zinc-blende SiGe, germanium–silicon divacancy, an ordered alloy, charge -3, spin 1/2, about C1 symmetry, nucleus: Ge with 3 Si at 2.42 to 2.45 Å, 3.41 Å from the atom with the most spin; HSE06 (remark: sensitive to the k-mesh; the isotropic part lacks core polarization); ⁷³Ge principal hyperfine coupling constant of smallest magnitude: -107 MHz; intermediate-magnitude principal value of the ⁷³Ge hyperfine tensor: -108 MHz; largest-magnitude principal value of the ⁷³Ge hyperfine tensor: -122 MHz
α-quartz germanium oxide (P3121, no. 152), F substitutional on O, charge 0, spin 1/2, about C1 symmetry, nucleus: Ge with 3 O at 1.77 to 1.78 Å, with the most spin; HSE06 (remark: this charge is never the stable one; the isotropic part lacks core polarization); ⁷³Ge principal hyperfine coupling constant of smallest magnitude: -733 MHz; intermediate-magnitude principal value of the ⁷³Ge hyperfine tensor: -734 MHz; largest-magnitude principal value of the ⁷³Ge hyperfine tensor: -792 MHz